RbYTlInI6 [R3] / PET-MAD-S 1.6 (machine-learned potential) / θ_D from the mean sound velocity: 58.49 K
Sn3GeS4Se4, free-standing 2D crystal / rev-vdW-DF2 / calculated largest spacing between adjacent energy levels near the Fermi level: 0.551 eV / calculated E_gap (HOMO-LUMO): 0.551 eV
FeTlSe2 [#12], (100) surface plane, d_slab = 5.1 Å / r2SCAN / D(E) averaged from about 0.2 eV below to about 0.2 eV above E_F: 0.372 states/eV per atom / spin polarization P close to the Fermi level: 67.20 % / largest on-site spin moment: 2.540 μ_B
Ti2Sn [Cmcm], (001) surface, 8.9 Å film / BEEF-vdW (remark: doubtful: it includes the strain energy of another functional's geometry) / γ_surf: 1.60 J/m²
8H-ZnS [P63mc] / SCAN0 / calculated largest spacing between adjacent energy levels near the Fermi level: 4.376 eV / calculated E_gap (HOMO-LUMO): 4.376 eV [experiment: band gap = 3.83 eV (8H)]
CoMoSi [#216], (110) surface plane, d_slab = 7.8 Å / LDA / net magnetic moment μ: 0.00 μB per atom
MoSTe [#187], neutral S antisite on the Te site (S(Te)), 54-atom simulation cell, with respect to the elemental phases / LDA (remark: doubtful: it includes the strain energy of another functional's geometry) / E_f: -1.35 eV
Bi2SrO6 [#193], (10-11) surface plane, d_slab = 6.6 Å / r2SCAN (remark: doubtful: it includes the strain energy of another functional's geometry) / γ_surf: 1.09 J/m²
Cd4ZnSe5 [#82] / HSE06 / cell length a: 9.569 Å / c lattice constant: 6.051 Å / calculated density: 5.453 g/cm^3 / average nearest-neighbor distance: 2.566 Å / Se–neighbour distance averaged over the 4 closest atoms: 2.623 Å
Ag2ThBa2Se5 [#12], (010) surface plane, d_slab = 6.5 Å / HISS / E_vac − E_CBM: 3.03 eV
SnPb6Se2Te5 [#107] / PBEsol / formation energy: -0.39 eV per atom
Au6SrSi [#166], (10-10) surface plane, d_slab = 7.7 Å / r2SCAN / D(E) averaged from about 0.2 eV below to about 0.2 eV above E_F: 0.280 states/eV per atom
Al5BN3As3 [#156] / r2SCAN / D(E) averaged from about 0.4 eV below to about 0.4 eV above E_F: 0.073 states/eV per atom
Al7Au3Ca [#167] / HSE06 / D(E) averaged from about 0.4 eV below to about 0.4 eV above E_F: 0.304 states/eV per atom
Al5Ga4Zn [#10], (110) surface plane, d_slab = 4.1 Å / LDA / vacuum work function: 4.32 eV
CaBaP2 [#187] / HSE06 / cell length a: 4.655 Å / c lattice constant: 6.175 Å / calculated density: 3.430 g/cm^3 / average nearest-neighbor distance: 2.704 Å / average distance from P to the nearest atom: 2.290 Å